Q: What does r2SCAN meta-GGA give for cubic CuIrTi$_2$ (#225)?
A: The states at Fermi level with spin-orbit coupling is 1.01 per eV per atom and the cohesive energy with spin-orbit coupling is 5.45 eV/atom.

Q: What does r2SCAN+rVV10 give for Ag4Ge2Te5 (R-3m)?
A: The states at Fermi level with spin-orbit coupling is 0.42 per eV per atom.